DFT results

HSE06 on r2SCAN geometries run on a-In-Zn-O (cation ratio In:Zn = 1:5), Zn atom (bonded to 4 O; 3.23 Å from the defect) at an O vacancy holding one H (charge -1; as H on metal; the missing O was bonded to 1 In and 3 Zn; nearest metals Zn at 1.6 Å, Zn at 1.9 Å, In at 2.1 Å, Zn at 2.5 Å and Zn at 3.1 Å) (remark: such values missed their lab check; a learned potential made the glass; it may ionize in a larger cell; metals trap two of the electrons, and in HSE06 such forms are almost never as stable as charge +1) finished: quadrupole coupling C_Q of ⁶⁷Zn = -16.8 MHz
harmonic transition-state theory on optB88-vdW//rev-vdW-DF2 run on elementary step HCOOH* → HCO* + OH* over Ru(101̄5) in the presence of 5.9 preadsorbed C₂H₅ species per nm², 1.35 nm² cell (remark: the same calculation in rev-vdW-DF2 missed its lab check on clean surfaces' barriers; the layer rearranges into a higher form than its reference, and a lower one may exist; the layer has a lower arrangement that the search missed; the barrier may be too high, as the path starts above the reactants' lowest state; the search may have missed a lower arrangement of the layer) finished: log10 of the forward rate constant in s⁻¹ (200 °C) = 6.3, log10 of the forward rate constant in s⁻¹ (300 °C) = 7.3, log10 of the forward rate constant in s⁻¹ (400 °C) = 7.9
r2SCAN+rVV10 on rescaled rev-vdW-DF2 geometries run on subsurface B_i in W(110), 1.8 B atoms/nm², most stable site up to 2.15 Å deep (remark: the same calculation in rev-vdW-DF2 missed its lab check on pure metals) finished: absorption energy (B taken from gaseous BH3 minus 3/2 H2, negative if exothermic) = 0.11 eV, energy relative to B on the surface = 1.36 eV
ωB97M-V//ωB97X-D3(BJ) run on gas-phase dissociation PdH(hfac)⁻ → Pd(hfac) + H⁻, hfac: hexafluoroacetylacetonato (remark: not checked against measurements) finished: dissociation energy at 0 K = 3.88 eV